We ran PET-OMat-S (machine-learned potential) on CsHS₃ (P2₁) and found that its shear modulus (Hill average) is 3.50 GPa, its Young's modulus (Hill average) is 8.79 GPa, its Poisson's ratio (Hill average) is 0.257, its longitudinal speed of sound in a polycrystal is 2.062 km/s, its transverse speed of sound in a polycrystal is 1.178 km/s and its elastic Debye temperature is 125.0 K.

We ran optB88-vdW on LuSc₅N₆ (P-3m1) and found that its density of states within about 0.4 eV of the Fermi level is 0.037 states/eV per atom.

When CdHe₂HfF₆ (Fm-3m) is calculated with DSH, the calculated smallest direct gap is 13.34 eV.

We ran PET-OMAD-S (machine-learned potential) on NaLi₃H₄ (Pm-3m) and found that its volume is 9.7 Å³/atom.

We ran GGA-PBEsol on Ge₅C (Imm2) and found that its density of states within about 0.4 eV of the Fermi level is 0.086 states/eV per atom and its highest zone-centre vibration of the computed cell is 632.7 cm⁻¹.

When Ti₆HfNb₂In₃ (Cmmm) ((001)-plane biaxial strain: +2.4%) is calculated with PET-OMat-S (machine-learned potential), the volume is 19.2 Å³/atom.

When Fe₃PbGe₂ (P-6m2) (lattice fixed to that of Fe₃Sn₂Pb) is calculated with r2SCAN meta-GGA, the net magnetic moment is 1.36 μB/atom.

We ran SCAN on Cu₂ZnSnSeTe₃ (Cm) and found that its density of states within about 0.2 eV of the Fermi level is 0.068 states/eV per atom.

We ran rigid-ion Morse (force field) on zircon-type ZrSiO₄ ((110)-plane biaxial strain: -1%) and found that its energy relative to the unstrained cell is 2.483 meV/atom and its mean in-plane stress, positive in tension is -3.689 GPa.

We ran SG4 on Sn3Si5Ge8 (R3m) (remark: doubtful: it includes the strain energy of another functional's geometry) and found that its formation energy is 0.08 eV/atom.

When MoNiGa (I4mm) (lattice fixed to that of TaNiGa) is calculated with MACE-MPA-0 (machine-learned potential) (remark: without LO-TO splitting), the highest zone-center phonon frequency is 164 cm-1.

When SnSi₇ (Cm) ((001)-plane biaxial strain: -1.6%) is calculated with r2SCAN meta-GGA (remark: without LO-TO splitting), the highest zone-center phonon frequency is 520 cm-1.